First-principles data

* Pb4Rb3F12 (space group Im-3): r²SCAN electric field gradient (EFG) Vzz at rubidium nuclei -4.78 ×10²¹ V/m², EFG asymmetry parameter η at the Rb site 0.60, unsigned quadrupole coupling constant (QCC) of Rb 15.4 MHz, highest nuclear quadrupole resonance frequency of rubidium 8.16 MHz, electric field gradient (EFG) Vzz at lead nuclei 10.1 ×10²¹ V/m², EFG asymmetry parameter η at the Pb site 0.00
* CeTlLiSe3 (space group P2_1/m): r2SCAN+rVV10 electric field gradient (EFG) Vzz at lithium nuclei 0.045 ×10²¹ V/m², EFG asymmetry parameter η at the Li site 0.68, unsigned quadrupole coupling constant (QCC) of Li 0.044 MHz, highest nuclear quadrupole resonance frequency of lithium 0.024 MHz, electric field gradient (EFG) Vzz at thallium nuclei 4.40 ×10²¹ V/m², EFG asymmetry parameter η at the Tl site 0.91
* ZnRh2B2 (space group I4/mmm): r²SCAN electric field gradient (EFG) Vzz at rhodium nuclei -2.76 ×10²¹ V/m², EFG asymmetry parameter η at the Rh site 0.00, electric field gradient (EFG) Vzz at zinc nuclei 2.13 ×10²¹ V/m², EFG asymmetry parameter η at the Zn site 0.00, unsigned quadrupole coupling constant (QCC) of Zn 6.28 MHz, highest nuclear quadrupole resonance frequency of zinc 1.88 MHz
* lanthanum tungsten nitride (space group Amm2): r²SCAN electric field gradient (EFG) Vzz at tungsten nuclei 28.0 ×10²¹ V/m², EFG asymmetry parameter η at the W site 0.00
* CrPTeS3 (space group C2/m): r2SCAN+rVV10 electric field gradient (EFG) Vzz at tellurium nuclei 59.7 ×10²¹ V/m², EFG asymmetry parameter η at the Te site 0.19
* Nb2Ti2Hf (space group P2_1/m): r²SCAN electric field gradient (EFG) Vzz at hafnium nuclei 3.97 ×10²¹ V/m², EFG asymmetry parameter η at the Hf site 0.39, unsigned quadrupole coupling constant (QCC) of Hf 323 MHz, highest nuclear quadrupole resonance frequency of hafnium 68.2 MHz
* AuFrI2Cl (space group I4/mmm): r2SCAN+rVV10 electric field gradient (EFG) Vzz at chlorine nuclei 20.3 ×10²¹ V/m², EFG asymmetry parameter η at the Cl site 0.00, unsigned quadrupole coupling constant (QCC) of Cl 40.2 MHz, highest nuclear quadrupole resonance frequency of chlorine 20.1 MHz
* ZnNi2P (space group Pnma): r²SCAN electric field gradient (EFG) Vzz at nickel nuclei -2.14 ×10²¹ V/m², EFG asymmetry parameter η at the Ni site 0.57, unsigned quadrupole coupling constant (QCC) of Ni 8.37 MHz, highest nuclear quadrupole resonance frequency of nickel 4.40 MHz, electric field gradient (EFG) Vzz at zinc nuclei 3.10 ×10²¹ V/m², EFG asymmetry parameter η at the Zn site 0.07
* C12H11BrO4 (space group P-1): r2SCAN+rVV10 electric field gradient (EFG) Vzz at bromine nuclei 69.0 ×10²¹ V/m², EFG asymmetry parameter η at the Br site 0.01, unsigned quadrupole coupling constant (QCC) of Br 515 MHz, highest nuclear quadrupole resonance frequency of bromine 258 MHz
* C15H10CsNO4 (space group P21): r2SCAN+rVV10 electric field gradient (EFG) Vzz at cesium nuclei 3.85 ×10²¹ V/m², EFG asymmetry parameter η at the Cs site 0.37, unsigned quadrupole coupling constant (QCC) of Cs 0.319 MHz, highest nuclear quadrupole resonance frequency of cesium 0.067 MHz, electric field gradient (EFG) Vzz at nitrogen nuclei -6.69 ×10²¹ V/m², EFG asymmetry parameter η at the N site 0.05
* Cu2MnSnTe2Se2 (space group C2): r2SCAN+rVV10 electric field gradient (EFG) Vzz at selenium nuclei 24.8 ×10²¹ V/m², EFG asymmetry parameter η at the Se site 0.05
* Hg6As2ICl2 (space group P-1): r2SCAN+rVV10 electric field gradient (EFG) Vzz at arsenic nuclei 6.97 ×10²¹ V/m², EFG asymmetry parameter η at the As site 0.62, unsigned quadrupole coupling constant (QCC) of As 52.4 MHz, highest nuclear quadrupole resonance frequency of arsenic 27.8 MHz, electric field gradient (EFG) Vzz at iodine nuclei -25.2 ×10²¹ V/m², EFG asymmetry parameter η at the I site 0.99
* YCuSnTe2Se (space group Cmcm): r2SCAN+rVV10 electric field gradient (EFG) Vzz at yttrium nuclei -3.30 ×10²¹ V/m², EFG asymmetry parameter η at the Y site 0.16, electric field gradient (EFG) Vzz at copper nuclei -0.52 ×10²¹ V/m², EFG asymmetry parameter η at the Cu site 0.94, unsigned quadrupole coupling constant (QCC) of Cu 2.79 MHz, highest nuclear quadrupole resonance frequency of copper 1.59 MHz
* NiMg2Ca (space group Cmcm): r²SCAN electric field gradient (EFG) Vzz at calcium nuclei 2.26 ×10²¹ V/m², EFG asymmetry parameter η at the Ca site 0.59, unsigned quadrupole coupling constant (QCC) of Ca 2.22 MHz, highest nuclear quadrupole resonance frequency of calcium 0.459 MHz, electric field gradient (EFG) Vzz at magnesium nuclei 0.97 ×10²¹ V/m², EFG asymmetry parameter η at the Mg site 1
* CsBeP (space group P4/nmm): r2SCAN+rVV10 electric field gradient (EFG) Vzz at cesium nuclei -1.05 ×10²¹ V/m², EFG asymmetry parameter η at the Cs site 0.00, unsigned quadrupole coupling constant (QCC) of Cs 0.087 MHz, highest nuclear quadrupole resonance frequency of cesium 0.019 MHz, electric field gradient (EFG) Vzz at beryllium nuclei 0.01 ×10²¹ V/m², electric field gradient (EFG) Vzz at phosphorus nuclei -2.25 ×10²¹ V/m²
* Bi3Au4Sb (space group Pm-3m): r2SCAN+rVV10 electric field gradient (EFG) Vzz at bismuth nuclei 2.29 ×10²¹ V/m², EFG asymmetry parameter η at the Bi site 0.00, unsigned quadrupole coupling constant (QCC) of Bi 23.3 MHz, highest nuclear quadrupole resonance frequency of bismuth 3.89 MHz, electric field gradient (EFG) Vzz at antimony nuclei 0.00 ×10²¹ V/m²
* CeSr2NaS4 (space group P2/m): r2SCAN+rVV10 electric field gradient (EFG) Vzz at sodium nuclei 0.118 ×10²¹ V/m², EFG asymmetry parameter η at the Na site 0.45, unsigned quadrupole coupling constant (QCC) of Na 0.296 MHz, highest nuclear quadrupole resonance frequency of sodium 0.153 MHz
* LiGaRh4O8 (space group F-43m): r²SCAN electric field gradient (EFG) Vzz at lithium nuclei 0.00 ×10²¹ V/m², electric field gradient (EFG) Vzz at gallium nuclei 0.00 ×10²¹ V/m², electric field gradient (EFG) Vzz at rhodium nuclei -2.80 ×10²¹ V/m², EFG asymmetry parameter η at the Rh site 0.00
* Pb2Te2O7 (space group Cm): r²SCAN electric field gradient (EFG) Vzz at lead nuclei 7.72 ×10²¹ V/m², EFG asymmetry parameter η at the Pb site 0.51
* Au6MgBa12 (space group Im-3): r²SCAN electric field gradient (EFG) Vzz at barium nuclei -3.42 ×10²¹ V/m², EFG asymmetry parameter η at the Ba site 0.72, unsigned quadrupole coupling constant (QCC) of Ba 19.5 MHz, highest nuclear quadrupole resonance frequency of barium 10.6 MHz
* Mg14MnZn (space group P-6m2): r²SCAN electric field gradient (EFG) Vzz at manganese nuclei -0.43 ×10²¹ V/m², EFG asymmetry parameter η at the Mn site 0.00, unsigned quadrupole coupling constant (QCC) of Mn 3.47 MHz, highest nuclear quadrupole resonance frequency of manganese 1.04 MHz
* CuIr6Ru (space group P4/mmm): r²SCAN electric field gradient (EFG) Vzz at ruthenium nuclei -0.68 ×10²¹ V/m², EFG asymmetry parameter η at the Ru site 0.00, unsigned quadrupole coupling constant (QCC) of Ru 7.62 MHz, highest nuclear quadrupole resonance frequency of ruthenium 2.28 MHz, electric field gradient (EFG) Vzz at copper nuclei 1.75 ×10²¹ V/m², EFG asymmetry parameter η at the Cu site 0.00
* Sc3N2 (space group R-3m): r²SCAN electric field gradient (EFG) Vzz at nitrogen nuclei 0.41 ×10²¹ V/m², EFG asymmetry parameter η at the N site 0.00, unsigned quadrupole coupling constant (QCC) of N 0.202 MHz, highest nuclear quadrupole resonance frequency of nitrogen 0.152 MHz
* Na3GeSe3 (space group P2_1/c): r2SCAN+rVV10 electric field gradient (EFG) Vzz at germanium nuclei -4.94 ×10²¹ V/m², EFG asymmetry parameter η at the Ge site 0.24, unsigned quadrupole coupling constant (QCC) of Ge 23.4 MHz, highest nuclear quadrupole resonance frequency of germanium 3.88 MHz
* ZnMnGe2O6 (space group C2/c): r2SCAN+U electric field gradient (EFG) Vzz at zinc nuclei -9.65 ×10²¹ V/m², EFG asymmetry parameter η at the Zn site 0.30, unsigned quadrupole coupling constant (QCC) of Zn 28.5 MHz, highest nuclear quadrupole resonance frequency of zinc 8.40 MHz, electric field gradient (EFG) Vzz at manganese nuclei -3.12 ×10²¹ V/m², EFG asymmetry parameter η at the Mn site 0.50
* BaVS3 (space group Cc): r²SCAN electric field gradient (EFG) Vzz at barium nuclei -3.27 ×10²¹ V/m², EFG asymmetry parameter η at the Ba site 0.66, unsigned quadrupole coupling constant (QCC) of Ba 18.6 MHz, highest nuclear quadrupole resonance frequency of barium 9.98 MHz, electric field gradient (EFG) Vzz at vanadium nuclei 8.91 ×10²¹ V/m², EFG asymmetry parameter η at the V site 0.16
* MnC6N2H4Br2 (space group P2_1): r2SCAN+rVV10 electric field gradient (EFG) Vzz at manganese nuclei -2.88 ×10²¹ V/m², EFG asymmetry parameter η at the Mn site 0.21, unsigned quadrupole coupling constant (QCC) of Mn 23.0 MHz, highest nuclear quadrupole resonance frequency of manganese 6.83 MHz
* TlBiCdCl6 (space group P-31c): r2SCAN+rVV10 electric field gradient (EFG) Vzz at thallium nuclei -0.35 ×10²¹ V/m², EFG asymmetry parameter η at the Tl site 0.00, electric field gradient (EFG) Vzz at bismuth nuclei 2.13 ×10²¹ V/m², EFG asymmetry parameter η at the Bi site 0.00, unsigned quadrupole coupling constant (QCC) of Bi 21.8 MHz, highest nuclear quadrupole resonance frequency of bismuth 3.63 MHz
* Ru3Fe3MgP4 (space group P-6m2): r²SCAN electric field gradient (EFG) Vzz at ruthenium nuclei -5.31 ×10²¹ V/m², EFG asymmetry parameter η at the Ru site 0.30, unsigned quadrupole coupling constant (QCC) of Ru 59.1 MHz, highest nuclear quadrupole resonance frequency of ruthenium 17.4 MHz
* ZnAcSbO5 (space group C2/c): r²SCAN electric field gradient (EFG) Vzz at antimony nuclei 3.36 ×10²¹ V/m², EFG asymmetry parameter η at the Sb site 0.62, unsigned quadrupole coupling constant (QCC) of Sb 44.1 MHz, highest nuclear quadrupole resonance frequency of antimony 12.4 MHz
* ZnGa3Al3 (space group P63/m): r²SCAN electric field gradient (EFG) Vzz at zinc nuclei 0.14 ×10²¹ V/m², EFG asymmetry parameter η at the Zn site 0.00, unsigned quadrupole coupling constant (QCC) of Zn 0.409 MHz, highest nuclear quadrupole resonance frequency of zinc 0.123 MHz, electric field gradient (EFG) Vzz at gallium nuclei -2.26 ×10²¹ V/m², EFG asymmetry parameter η at the Ga site 0.53
* NiMnSe4 (space group P2/m): r2SCAN+rVV10 electric field gradient (EFG) Vzz at nickel nuclei 0.44 ×10²¹ V/m², EFG asymmetry parameter η at the Ni site 0.53, unsigned quadrupole coupling constant (QCC) of Ni 1.73 MHz, highest nuclear quadrupole resonance frequency of nickel 0.905 MHz, electric field gradient (EFG) Vzz at manganese nuclei -1.20 ×10²¹ V/m², EFG asymmetry parameter η at the Mn site 0.75